{"compound": "Al", "space_group": "Fm-3m", "system": "Cr on Al's site", "method": "DFT-r2SCAN", "remark": "the same calculation in PBEsol missed its lab check", "relaxation volume [Å³]": -3.4, "slope of the formation energy with tensile biaxial strain in the (111) plane [meV/%]": 23, "slope of the formation energy with tensile strain under uniaxial stress along [100] [meV/%]": 7}